Simulation summary

* ordered Sn$_{0.5}$Ge$_{0.5}$ (10$\bar{1}$0) surface [#186], 7.5 Å film, hydrogen-capped: r²SCAN nucleus-to-nucleus film thickness excluding hydrogen atoms 4.908 angstrom, shortest distance between non-H atoms 2.632 angstrom
* ordered GaP$_{0.4}$As$_{0.6}$ (11$\bar{2}$0) surface [#160], 7.9 Å film: PBEsol+D3 IP 5.03 eV
* N$_5$NbZr$_4$ [#12], oxygen at the nitrogen position (next to 6 Zr), 20% O: WC average DOS within approximately ±0.4 eV of the Fermi level 0.334 states/eV per atom
* CoINiSb (11$\bar{2}$0) surface [#156], 3.9 Å film: PBE average DOS within approximately ±0.2 eV of the Fermi level 0.994 states/eV per atom
* Ga$_4$LiY (11$\bar{2}$0) surface [#187], 4.4 Å film: r²SCAN work function φ 4.13 eV
* ordered Ga$_{0.625}$Al$_{0.375}$As [#156], neutral gallium vacancy (site 3 of 5), 48-atom cell, from the pure elements: r²SCAN (remark: doubtful: it includes the strain energy of another functional's geometry) defect formation energy 4.18 eV
* h-MgO (11$\bar{2}$0) surface [#194], 7.0 Å film: PBE electron affinity (EA) 2.25 eV; vs measured: MgO (Fm-3m): electron affinity 1 eV
* Fe2CoNi [P4/mmm], (110) surface, 6.2 Å film: revPBE (remark: doubtful: it includes the strain energy of another functional's geometry) E$_{surf}$ 2.05 J m⁻²
* O$_5$Ta$_2$ (010) surface [#59], 19.7 Å film: PBEsol IP 5.68 eV
* 2H-CSi (10$\bar{1}$0) surface [#186], 13.4 Å film, hydrogen-capped: HSE06@PBE calculated band gap 3.60 eV; vs measured: bulk CSi (2H, P63mc): band gap 3.2 eV
* NbWS4 [Cm]: PBEsol (remark: doubtful: it includes the strain energy of another functional's geometry) E$_{form}$ -1.06 eV atom⁻¹
* C14 MgZn$_2$: AM05 (remark: doubtful) average DOS within approximately ±0.4 eV of the Fermi level 0.269 states/eV per atom
* Al$_4$GaInSb$_6$ [#156]: WC calculated energy separation between the highest filled and lowest empty states 0.123 eV
* Ge$_2$HfO$_8$Zr [#119]: PBEsol hole effective mass (harmonic mean over directions) 2.303 m₀
* HfSiTa [#62]: PET-MAD-S 1.6 (machine-learned potential) cell volume per atom 17.4 Å³/atom
* Ag$_3$Zn (0001) surface [#194], 9.3 Å film: WC (remark: doubtful: it includes the strain energy of another functional's geometry) E$_{surf}$ 0.98 J m⁻²
* Ba$_2$O$_6$TiZr [#225], neutral barium vacancy, 40-atom cell: r²SCAN mean radial displacement of the defect's first coordination shell (positive outward) 0.072 angstrom, maximum host-atom displacement Δr$_{max}$ 0.074 angstrom
* ordered Ta$_{0.5}$Nb$_{0.5}$C (11$\bar{2}$0) surface [#166], 9.4 Å film: r²SCAN E$_{surf}$ 3.28 J m⁻²
* BaCCd$_2$Te [#156]: PET-MAD-S 1.6 (machine-learned potential) cell volume per atom 26.0 Å³/atom
* BaCO$_3$ (001) surface [#62], 8.9 Å film: MACE-MPA-0+D3(BJ) (machine-learned potential) E$_{surf}$ 0.74 J m⁻²
* GaAlPSb [R3m], neutral Ga vacancy, under -2.25% of biaxial strain in the (0001) plane (on the ordered crystal's own axes), 28-atom cell: RPBE average DOS within approximately ±0.4 eV of the Fermi level 0.233 states/eV per atom
* Ge$_3$N$_4$O$_2$Si [#1]: PBE+D3(BJ) (remark: doubtful: it includes the strain energy of another functional's geometry) mixing enthalpy with respect to Cmc21 Si$_2$N$_2$O and Cmc21 Ge$_2$N$_2$O 2.136 meV/atom
* Co$_3$GeSi$_2$Ti$_3$ [#174]: PBEsol cell volume per atom 12.8 Å³/atom
* AlC$_2$Ta$_3$ MAX phase: PBE average DOS within approximately ±0.4 eV of the Fermi level 0.189 states/eV per atom
* PdSi (001) surface [#198], 9.8 Å film: optB88-vdW work function φ 4.75 eV
* Mg3ZnS4 [Pm-3m], Ag substituting for Zn, 1 in 4: PBEsol+D3(BJ) ΔE$_{sub}$ 1.34 eV
* TaW (010) surface [#10], 15.9 Å film: EAM (force field) E$_{surf}$ 2.26 J m⁻²
* B$_4$NP$_3$ [#8]: GFN1-xTB (tight binding) electron band mass 0.63 m₀
* MoS$_4$V [#59], ultrathin sheet, 2 layers: PBE+D3(BJ) energy of cleavage 0.61 J m⁻²
* AlIn$_3$N$_6$Sc$_2$ [#10]: r²SCAN electron band mass 0.17 m₀
* AlNZr$_2$ MAX phase: LAK average DOS within approximately ±0.4 eV of the Fermi level 0.359 states/eV per atom
* o-HfO$_2$ (100) surface [#29], 10.4 Å film: PBEsol mean nearest-neighbour distance 1.991 angstrom, geometric slab thickness excluding atomic radii 10.10 angstrom, minimum interatomic distance 1.949 angstrom